DFT results

| formula | space group | case | theory | result | measured |
|---|---|---|---|---|---|
| BFHO4V | P-1 | - | r2SCAN+U+rVV10 | calculated energy band gap 2.6 eV | - |
| tetragonal zirconium dihydride | - | - | r2SCAN | density 5.64 g/cm³; decomposition energy ΔE_d (compound minus competing phases) -58 meV per atom; cohesion energy 4.09 eV atom⁻¹; electronic DOS g(E_F) 0.18 per eV per atom | density = 5.61 g/cm³ (fct), cohesive energy = 4.19 eV per atom |
| CsLiAl4Sb2Te4 | I-4m2 | (001) surface | r2SCAN+rVV10 | semilocal ionization energy 1.82 eV; electron affinity (semilocal DFT) 0.37 eV | - |
| Cu3GeMg2 | P63/mmc | (10-10) slab | r2SCAN | workfunction 4.7 eV | - |
| KSe4TmZr | P-1 | - | r2SCAN+rVV10 | compression modulus 30 GPa | - |
| Ga8Pd3Y3 | Immm | (121) slab | r2SCAN | workfunction 4.1 eV | - |
| Bi3PbTe6 | R-3m | - | r2SCAN+rVV10 | formation energy -0.3 eV atom⁻¹ | - |
| Ba2CaCu2Si2 | R-3m | - | r2SCAN+rVV10 | atomic volume 28 Å³/atom | - |
| BaMoO3 | P4/mmm | - | r2SCAN+U | net magnetization 0.0 μ_B/atom | - |
| Lu2TeSIBr | P21/m | - | HSE06 | net magnetization 0.0 μ_B/atom | - |
| Ag2Te4W | I-42m | - | r2SCAN | formation energy 0.0 eV atom⁻¹ | - |
| BaPd2Zn2 | I4/mmm | - | r2SCAN | density 7.53 g/cm³; decomposition energy ΔE_d (compound minus competing phases) 58 meV per atom; cohesion energy 3.16 eV atom⁻¹; electronic DOS g(E_F) 0.34 per eV per atom | - |